DFT results

IrTiSi (Pnma), Hf(Ti), 25% Hf substitution by DFT-PBEsol => DOS within ~0.4 eV of E_F 0.607 states/eV per atom
Pt3VS2Se6 (Pm) by HSE12s => DOS within ~0.4 eV of E_F 0.224 states/eV per atom, spin polarization ratio near the Fermi energy 13.01 %, largest atomic spin magnetic moment 1.879 μ_B
V4AgTe8 (I-4m2), Se substituting for Te (4-fold site), 1 in 16 by DFT-HSE06 (remark: doubtful: the cells may differ in a second way, such as a distortion that only some of them made, so their differences needn't come from the stated change) => DOS within ~0.4 eV of E_F 0.287 states/eV per atom, spin polarization ratio near the Fermi energy 6.62 %, total spin magnetic moment of the cell 14.39 μ_B, largest atomic spin magnetic moment 2.107 μ_B
In2Ag (Fm-3m), neutral O(i), simulation box of 24 atoms by r2SCAN+rVV10 => DOS within ~0.4 eV of E_F 0.322 states/eV per atom
AuPd8Ca3 (Cm) by DFT-HSE06 => DOS within ~0.4 eV of E_F 0.440 states/eV per atom
CoFe11 (P-6m2) by DFT (LDA) => DOS within ~0.4 eV of E_F 1.293 states/eV per atom
Pt4NiCu11 (Fmmm), Au substituting for Cu (site 5 of 5), 1 in 22 by DFT-PBEsol => DOS within ~0.4 eV of E_F 0.669 states/eV per atom
WC-type molybdenum phosphide, F(P), 25% F substitution by DFT-HSE06 => DOS within ~0.4 eV of E_F 0.349 states/eV per atom
Re3HfS4Te4 (R3m), neutral Hf(i), simulation box of 24 atoms by TM => DOS within ~0.4 eV of E_F 0.388 states/eV per atom
Ga3Bi (P4mm), Ge substituting for Ga (next to 4 Bi and 4 Ga), 1 in 24 by DFT-r2SCAN (remark: doubtful: it relaxed to a cell whose proportions differ from the given one's by over 8%) => DOS within ~0.4 eV of E_F 0.421 states/eV per atom
GaRu4Zr3 (P4/mmm) by DFT-PBEsol => DOS within ~0.4 eV of E_F 0.323 states/eV per atom
C40 tantalum digermanide (P6422) by SCAN => DOS within ~0.4 eV of E_F 0.310 states/eV per atom
Al2Pt4LaMg (R-3m), Ga(Al), 1-in-8 replacement by DFT-HSE06 => DOS within ~0.4 eV of E_F 0.322 states/eV per atom
MoW5N6 (P3m1), neutral V(N) (site 2 of 6), simulation box of 48 atoms by r2SCAN+SOC => DOS within ~0.4 eV of E_F 0.637 states/eV per atom
Al3AgNi (I4mm), Zn(Al) (next to 4 Ag and 8 Al), 1-in-15 replacement by DFT-HSE06 => DOS within ~0.4 eV of E_F 0.311 states/eV per atom
L11 PtCu (R-3m), Pb substituting for Cu, 1 in 16 by DFT-HSE06 => DOS within ~0.4 eV of E_F 0.351 states/eV per atom